Q: What does DFT (PBEsol) give for a sheet of In5GaSe6?
A: The lattice parameter a is 3.943 Å, the unit-cell parameter b is 20.50 Å, the ⟨d_NN⟩ is 2.590 Å, the distance between the outermost atomic planes is 5.420 Å, the shortest Ga nearest-neighbour distance is 2.470 Å and the longest Ga bond length in the first coordination shell is 2.614 Å.

Task: estimate the DFT (PBE) result for ordered CdSe0.5Te0.5 in R3m (ε_biax = +1% in the (0001) plane).
Answer: lattice parameter a 4.578 Å, unit cell dimension c 22.03 Å, volumetric mass density 5.375 g cm⁻³, ⟨d_NN⟩ 2.738 Å, shortest Cd nearest-neighbour distance 2.682 Å and longest Cd bond length in the first coordination shell 2.864 Å